When BiAl3Te3 (C2221) is calculated with r²SCAN+rVV10, the bulk modulus is 33 GPa.
When NiAlO2 (C2/m) is calculated with DFT-r2SCAN, the bulk modulus is 181 GPa.
When orthorhombic Co2 Ge9 Pd16 (Amm2, #38) is calculated with DFT-r2SCAN, the bulk modulus is 159 GPa.
When rhombohedral Al4 Pd2 Sc1 (R3̄m, #166) is calculated with DFT-PBEsol, the bulk modulus is 122 GPa.